DFT results

* V6C3N (space group R3), on the lattice of Ta6C3N: PBEsol computed band gap 0.00 eV
* ScTiSnN (space group P-6m2): SevenNet-0 (machine-learned potential) C44 40.53 GPa, ν_VRH 0.362, longitudinal sound velocity vl (polycrystalline) 5.838 km s⁻¹, aggregate shear-wave velocity VS 2.718 km s⁻¹, θD from the mean sound velocity 361.9 K